compound, symmetry, system, functional, CBM depth below vacuum [eV]
ZrS, I41md, "(103) surface, ending in S over ZrS, from the bulk band edges", HSE, 3.5
AgBiS2(10-14) surface, R-3m, "terminated by AgBiS2 over AgBiS2, from the bulk band edges", HSE, 3.6
HgBeS2, I-42d, "(110) surface, ending in S over HgBe, from the bulk band edges", r²SCAN, 4.2
Sn4Se3S, Pm, "(102) surface, ending in S over Se, from the bulk band edges", r2SCAN+rVV10, 4.3
W3MoSe8(0001) surface, P-6m2, "terminated by Se over W, Se, Se, W, Se, Se and W, from the bulk band edges", HSE, 3.8
Cr(BF4)2(110) surface, C2/c, "terminated by F over 3 F, from the bulk band edges", r2SCAN+U, 5.3
PBr7(110) surface, Pnma, "terminated by Br over a half layer of Br, Br, P, a half layer of Br, 2 Br and Br, from the bulk band edges", r2SCAN+rVV10, 4.6
Gd3Y13O24(110) surface, C2, "terminated by Y over GdY2O6, from the bulk band edges", HSE, 0.2
ZrPtSn(100) surface, F-43m, "terminated by ZrSn over Pt, from the bulk band edges", HSE, 3.2
CuAlTeSe, I212121, "(011) surface, ending in Te over Al, from the bulk band edges", r²SCAN, 3.9
inverse spinel NiAl2O4(110) surface, P4122, "terminated by a half layer of Al over Ni2Al2O6, from the bulk band edges", HSE, 0.9
Bi6ZnO8(SO4)2(100) surface, C2, "terminated by O over O, from the bulk band edges", r²SCAN, 2.6